Calculated properties

We ran rev-vdW-DF2 on Al(Me-amd)I2* → Al(Me-amd)I* + I* on the Al/Ni-terminated NiAl(110) surface (Me-amd: N,N'-dimethylacetamidinate) (remark: an earlier saddle may be higher) and found that its TS Al···I distance (bond cleavage) is 3.19 Å, its abs(ν_imag) at the TS, rigid slab is 32 cm^-1 and its net Bader charge on the adsorbate in the activated complex is 0.14 e.
When surface decomposition of AlClI2* to AlClI* + I* on the Al termination of Al3Ta(110) is calculated with rev-vdW-DF2, the TS Al···I distance (bond cleavage) is 4.86 Å, the abs(ν_imag) at the TS, rigid slab is 18 cm^-1, the net Bader charge on the adsorbate in the activated complex is -1.10 e and the ΔZPE‡ (forward) is -0.01 eV.
We ran rev-vdW-DF2 on AlHI2* dissociation to AlHI* + I* on the CoAl(110) surface exposing both Al and Co (remark: the barrier may be too low, as DFT didn't follow the whole path) and found that its TS Al···I distance (bond cleavage) is 3.72 Å, its abs(ν_imag) at the TS, rigid slab is 12 cm^-1, its net Bader charge on the adsorbate in the activated complex is 0.12 e and its ΔZPE‡ (forward) is -0.01 eV.
We ran rev-vdW-DF2 on surface decomposition of AlClI2* to AlClI* + I* on the Al termination of Al3Ti(110) and found that its TS Al···I distance (bond cleavage) is 3.05 Å, its abs(ν_imag) at the TS, rigid slab is 20 cm^-1, its net Bader charge on the adsorbate in the activated complex is -1.27 e and its ΔZPE‡ (forward) is -0.01 eV.
When cleavage of iodine from surface-bound Al(CH3)I, with Al(CH3) and I both staying adsorbed, on θ-CuAl2(001) terminated by aluminum is calculated with rev-vdW-DF2, the TS Al···I distance (bond cleavage) is 3.68 Å, the abs(ν_imag) at the TS, rigid slab is 25 cm^-1 and the ΔZPE‡ (forward) is -0.02 eV.
We ran rev-vdW-DF2 on the elementary step AlI* → Al* + I* on Al/Ir-terminated IrAl(110) and found that its TS Al···I distance (bond cleavage) is 2.78 Å, its abs(ν_imag) at the TS, rigid slab is 43 cm^-1, its net Bader charge on the adsorbate in the activated complex is 0.90 e and its ΔZPE‡ (forward) is -0.01 eV.
When the surface reaction [Al(N(CH3)2)I]_ad → [Al(N(CH3)2)]_ad + I_ad on γ-TiAl(110) terminated by Al is calculated with rev-vdW-DF2 (remark: the saddle has no imaginary mode on a rigid slab), the TS Al···I distance (bond cleavage) is 3.61 Å, the net Bader charge on the adsorbate in the activated complex is -1.18 e and the ΔZPE‡ (forward) is -0.01 eV.
We ran rev-vdW-DF2 on the reaction Al(CH3)I2* → Al(CH3)I* + I* on Al/Sc-terminated Al3Sc(111) and found that its TS Al···I distance (bond cleavage) is 3.43 Å, its abs(ν_imag) at the TS, rigid slab is 62 cm^-1, its net Bader charge on the adsorbate in the activated complex is -1.04 e and its ΔZPE‡ (forward) is -0.01 eV.